interstitial H near the interface of Al2O3 on As-terminated In0.5Ga0.5As(001), 9.2 Å into the In0.5Ga0.5As from interface 1, the upper As-terminated (001) face of In0.5Ga0.5As against Al2O3, bonded to 1 As + 1 In at charge +1, bonded to 1 Ga at charge -1 by TASK (remark: one site in one model; shallow levels aren't counted; its depth differs with its charge) → stable charge state q at EF = EV (In0.5Ga0.5As) 1 e, lowest-energy charge state with the Fermi level at the In0.5Ga0.5As CBM -1 e